Simulation summary

* Pd₅Mn (space group Cmmm, No. 65): SevenNet-l3i5 (machine-learned potential) bulk modulus K 135 GPa
* Ti3Zn2Ga (space group P4/mmm), -0.75% biaxial strain in the (001) plane: DFT-r2SCAN volume per atom 15 A^3/atom